Calculated properties

crystal  space group  system  theory  remark  result
Pt3 Sn1  Fm-3m  -  DFT-PBEsol  doubtful: the cell is unstable against strain in DFT  elastic constant C11 198.6 GPa; elastic constant C12 234.9 GPa; elastic constant C44 77.90 GPa
Hg1 Pb4 Te5  I4/mmm  -  vdW-DF-C09  doubtful: the average over energy may be far from the value at the Fermi level itself, and can even change the other way  density of states within about 0.2 eV of the Fermi level 0.159 states/eV per atom
Nb1 Ru3 Ta1 W1  P4mm  -  TM  -  volume 15.5 Å³/atom
InSbTe3  P3m1  -  DFT (LDA)  -  volume 30.7 Å³/atom
Li2 Si1 Te4 Zn1  I-4  -  TASK  -  hole mass (harmonic mean over directions) 0.445 m_e
Ge2 Pt3 Si2 Zr1  Pm  -  MACE-MPA-0 (machine-learned potential)  -  formation energy -0.48 eV/atom
Ag1 Ni1 Pd2 Sn2  P3m1  -  DFT-HSE06  -  volume 16.5 Å³/atom
double perovskite Sr2AlTaO6  Fm-3m  -  vdW-DF3-opt2  -  hole mass (harmonic mean over directions) 1.131 m_e
Co4 Ga1 Sc5  P4/mmm  uniaxial [100] strain of +2.4%  SevenNet-l3i5 (machine-learned potential)  -  energy relative to the unstrained cell 2.680 meV/atom; uniaxial stress, positive in tension 2.196 GPa
Au3 Ir1  Pm-3m  -  SOGGA  -  formation energy 0.35 eV/atom
Co1 Ir9 Ru2  P4/mmm  P = 1.5 GPa  BLYP  -  net magnetic moment 0.06 μB/atom
C8 Hf2 Mo3 Ta3  P2/m  -  DFT-PBEsol  -  volume 10.9 Å³/atom